First-principles data

hexafluoroacetylacetone (enol) adsorbed on amorphous SiO2 with 4.1 F per nm², molecular adsorption, coverage 0.69 nm⁻² by rev-vdW-DF2//r²SCAN+rVV10 (remark: not checked against measurements; one small patch, and a learned potential made the glass; the surface is metastable, as it has a lower form) → adsorption energy, negative when adsorption is favourable -0.69 eV
Cl2 adsorbed on Si(111), with one CH3 on each top Si atom, coverage 0.87 per nm², intact by rev-vdW-DF2//r²SCAN+rVV10 (remark: not checked against measurements; the gap nearly closes, so it's sensitive to the cell and method) → adsorption energy, negative when adsorption is favourable -0.19 eV